Crystal	Symmetry	System	Method	Result	experimental value
Al2Se3	P3m1	nanosheet, 1 ML	r2SCAN+rVV10	calculated smallest direct gap 2.251 eV	bulk Al2Se3 (wurtzite, P63mc): band gap = 3.1 eV (298 K)
UHg2	P6/mmm	(10-10) facet, t_film = 8.8 Å	HSE06	work function 4.4 eV	-